## the transition state in the aqueous oxidation of the Ge-H bond of GeH3-H by H2O2 with NH3, 3 further explicit waters, etchant at 1 mol/L, its parts already together, one-step oxidation; at this point: Ge-O forms, H-O forms, Ge-H breaks, O-O breaks and H transfer
B3LYP-D4/C-PCM results
Ge-H distance (bond to the leaving group): 1.662 Å
magnitude of the imaginary frequency: 770 cm-1
Ge-O distance (forming bond): 2.796 Å
angle between the forming bond and the bond to the leaving group: 15 degrees